Calculated properties

Q: What does BLYP give for W4AlS8 (space group #216)?
A: The density of states within about 0.4 eV of the Fermi level is 0.521 states/eV per atom.

Task: estimate the PBEsol+D3(BJ) result for BiTeCl (space group #186) (remark: without LO-TO splitting).
Answer: highest zone-center phonon 203 cm-1

Q: What does HSE03 give for In3AlSbAs3 (space group P3m1)?
A: The theoretical band gap is 0.00 eV.

Task: estimate the HSE06@PBE result for ordered Mg0.25Hg0.5Zn0.25Se (space group #25).
Answer: theoretical smallest direct gap 0.982 eV

Q: What does r²SCAN+D3(BJ) give for ordered In0.5Ga0.5Se (space group #156)?
A: The formation energy is -0.65 eV/atom.

Task: estimate the DFT-PBEsol result for Na2PtH4 (space group #139) (-1.5% biaxial strain parallel to (100)).
Answer: electron effective mass 0.53 m_e

Task: estimate the HSE06@PBE result for an isolated sheet of PbSe.
Answer: theoretical band gap 1.59 eV

Task: estimate the RPBE result for an isolated sheet of ordered SnS0.5Se1.5 (remark: doubtful).
Answer: electron affinity 5.18 eV

Task: estimate the DFT-PBEsol result for Li4Rh2MgPb (space group #160).
Answer: density of states within about 0.2 eV of the Fermi level 0.348 states/eV per atom

Task: estimate the HSE06+D3(BJ) result for ScYO3 (space group #167).
Answer: theoretical smallest direct gap 4.951 eV

Task: estimate the DFT-PBE result for ε-FeSi (space group P213) (-3% uniaxial strain along [001], other dimensions held).
Answer: energy relative to the unstrained cell 13.33 meV/atom and uniaxial stress, positive in tension -13.36 GPa

Task: estimate the rev-vdW-DF2 result for Sn4Si3C (space group Pm).
Answer: volume 23.0 Å³/atom

Task: estimate the PW91 result for Rb2SnI6 (space group Fm-3m) (+2.4% biaxial strain in the (001) plane) (remark: doubtful: the gap is so narrow that the bands may be crossed or inverted).
Answer: theoretical band gap 0.12 eV

Q: What does optB88-vdW give for Na6GeTe (space group #187)?
A: The formation energy is -0.40 eV/atom.

Q: What does PBE+U give for Ag4NiO3 (space group #15)?
A: The lattice constant a is 11.94 Å, the lattice constant b is 5.603 Å, the lattice constant c is 7.645 Å and the β of the conventional cell is 107.5 °.

Task: estimate the DFT-PBEsol result for Mo3CrCN3 (space group #6).
Answer: lattice constant a 5.507 Å, lattice constant b 2.821 Å, lattice constant c 5.580 Å, density 8.642 g/cm³, mean distance to the nearest neighbour 2.102 Å and β of the conventional cell 119.2 °